DFT results

| Crystal | Space group | Functional | Spectral reflectance R(λ) at 450 nm [%] | Spectral reflectance R(λ) at 550 nm [%] | Spectral reflectance R(λ) at 633 nm [%] | Spectral reflectance R(λ) at 650 nm [%] |
|---|---|---|---|---|---|---|
| BaSc2Sn2O | P4/mmm, tetragonal | r2SCAN | 38 | 43 | 41 | 41 |